First-principles data

[RPBE on r2SCAN+rVV10 geometries] shorted FeCAP made of (001)-oriented Pca21 Hf0.5Zr0.5O2 and W(110) electrodes, 8 cation planes thick, ordered alloy, at -1% biaxial strain, bcc W strained to fit the film, abrupt single-domain model, polarization counted from cubic fluorite (remark: the same calculation in r2SCAN+rVV10 missed its lab check; includes any change in the interface's bonding): ΔφBn on switching P from pointing toward the electrode to pointing away from it = -0.20 eV